Computed values

compound; space group; method; mass per unit volume [g/cm³]; mean distance to the closest neighbouring atom [Å]; length of lattice vector a [Å]; b-axis length [Å]; unit cell dimension c [Å]; β (conventional cell) [°]
GePb5C5Sn; Cm; DFT-PBEsol; 9.004; 2.280; 6.639; 11.48; 6.596; 109.2